DFT results

When Ta2V3W6 (C2/m) is calculated with DFT-r2SCAN, the states at Fermi level with spin-orbit coupling is 0.65 per eV per atom and the cohesive energy with spin-orbit coupling is 6.82 eV/atom.

When tetragonal AgAu2GeTe4 (I-42m, #121) is calculated with r2SCAN+rVV10, the reflectance (450 nm) is 32 %, the reflectance (550 nm) is 27 %, the reflectance (633 nm) is 25 % and the reflectance (650 nm) is 26 %.

We ran DFT-r2SCAN on YRh2Al10 (Cmcm) and found that its reflectance (450 nm) is 60 %, its reflectance (550 nm) is 61 %, its reflectance (633 nm) is 62 % and its reflectance (650 nm) is 62 %.

We ran DFT-r2SCAN on tetragonal NiAgZn6 (P4/mmm, #123) and found that its mean Bader basin volume (Ni) is 13.2 Å³, its mean Bader basin volume (Ag) is 17.5 Å³ and its mean Bader basin volume (Zn) is 13.1 Å³.

When tetragonal Nb5Si3 (I4/mcm, #140) is calculated with DFT-r2SCAN, the states at the Fermi level is 0.47 per eV per atom.

When trigonal Rb3SrMn2F9 (P-3m1, #164) is calculated with r2SCAN + spin-orbit coupling, the magnetic anisotropy constant is -0.022 MJ/m³ and the magnetic anisotropy energy is -0.017 meV per magnetic atom.

We ran DFT-r2SCAN on trigonal Cs3Ag2AcF9 (P-3m1, #164) and found that its mean Bader charge (Cs) is 0.92 e, its mean Bader charge (Ag) is 1.02 e, its mean Bader charge (Ac) is 2.42 e and its mean Bader charge (F) is -0.80 e.

When Ba3CoO4 (C2/c) is calculated with r2SCAN+U, the other spins edge below the valence band top is 0.16 eV and the other spins edge above the conduction band bottom is 0.08 eV.